r²SCAN molecular dynamics gives one impact of a neutral 25 eV Ar atom on Si(100)-(2×1):F with one F per dimer Si atom (incident along the normal, aimed at a point 0.1 Å from the highest atom, which is F, on a line that passes 0.11 Å from F 1.5 Å above the top and 0.60 Å from Si at the top, slab at 0 K) (remark: one trajectory, not a mean) a greatest depth of the Ar (below the host's highest atom, negative above it) of -1.36 Å, a closest approach of the projectile to any F atom of 1.52 Å, a closest approach of the projectile to any Si atom of 2.79 Å, a greatest recoil energy of any of the slab's Si atoms of 10.46 eV and a greatest recoil energy of any of the slab's F atoms of 11.11 eV. PBEsol molecular dynamics predicts that one impact of a neutral 5 eV Ar atom on (0001) plane of graphite (60° off normal, 0 K slab, initial line of flight 1.74 and 1.03 Å from two outermost-layer C atoms) (remark: not checked against measurements; one trajectory, not a mean) has a greatest depth of the Ar (below the host's highest atom, negative above it) of -2.22 Å and a greatest recoil energy of any of the slab's atoms of 0.24 eV. r²SCAN molecular dynamics predicts that one impact of a neutral 35 eV Ar atom on bare W(110) (incident along the normal, on a line that passes 0.87 Å from W at the top and 0.84 Å from W 2.1 Å below the top, slab at 0 K) (remark: one trajectory, not a mean) has a greatest depth of the Ar (below the host's highest atom, negative above it) of -0.96 Å, a closest approach of the projectile to any W atom of 1.52 Å and a greatest recoil energy of any of the slab's W atoms of 9.54 eV.